Calculated properties

| Formula | Symmetry | Theory | Remark | Average volume per atom [Å^3/atom] |
|---|---|---|---|---|
| CoPtNi2Si4 | Pm | GFN1-xTB (tight binding) | doubtful: it relaxed to a cell whose proportions differ from the given one's by over 8% | 14 |